Calculated properties

r2SCAN+U+rVV10 run on Bi2Mn2NiO8 in C2/m finished: density = 7.37 g cm⁻³, E_hull (compound itself excluded from the hull) = 33 meV per atom